Calculated properties

## SnZnO2 (P4mm, No. 99), at 6 GPa
HSE06@PBE results
calculated electronic band gap: 1.04 eV

## SnTiMoTe6 (Cm, No. 8)
rev-vdW-DF2 results
remark: doubtful
density of states within about 0.2 eV of the Fermi energy: 0.504 states/eV per atom

## V2CuGe4 (Cmcm, No. 63)
PBE results
calculated Eg sampled on the k-grid (possibly larger than the full-zone gap, set to 0 when less than 0.1 eV): 0.00 eV

## TiNbSi2 (Cmmm, No. 65), ε_biax = +1.2% in the (001) plane
WC results
calculated electronic band gap: 0.00 eV

## LaAl2BO6 (R32, No. 155)
MACE-MPA-0 (machine-learned potential) results
volume per atom: 10.3 Å³ per atom

## Ag2I3 (R-3c, No. 167)
PBEsol results
wavenumber of the lowest-lying optical phonon at the Brillouin zone centre (negative if imaginary): 28.29 1/cm

## ScMnP (I4_1md, No. 109)
PBE results
largest on-site spin moment: 2.440 μB

## WMo3C4 (Pmm2, No. 25)
SevenNet-0 (machine-learned potential) results
wavenumber of the lowest-lying optical phonon at the Brillouin zone centre (negative if imaginary): 88.20 1/cm

## 2H-gallium monophosphide
r2SCAN results
remark: doubtful: it includes the strain energy of another functional's geometry
ΔEf: -0.51 eV/atom
measured: GaP (zincblende, F-43m): formation enthalpy = -102.5 kJ/mol (300 K)

## Al2NP (Pmc2_1, No. 26)
PBE+D4 results
calculated electronic band gap: 0.60 eV

## PbSnO2, freestanding sheet, in-plane uniaxial ε = +1%, ⊥ shortest lattice translation
optB88-vdW results
remark: doubtful: the result may have an error that comes from the set-up or the analysis
average electron effective mass: 0.55 m0

## MgGe2TeO6 (Fm-3m, No. 225)
HSE06@PBE results
calculated electronic band gap: 3.55 eV